DFT results

crystal; symmetry; system; theory; result
AgMnTiS4; Imma; Cu substitutional on Ag (Cu_Ag), 1 of 4 replaced; DFT (PBEsol); "near-Fermi-level density of states (DOS, window half-width ≈ 0.4 eV) 0.515 states/eV per atom; total magnetic moment per cell 0.005 Bohr magnetons; highest spin magnetic moment among all atomic sites 2.969 Bohr magnetons"
Ni7Al; I4/mmm; (1 0 0) slab, 7.0 Å thick film; r2SCAN+rVV10; calculated band-gap energy 0.0 eV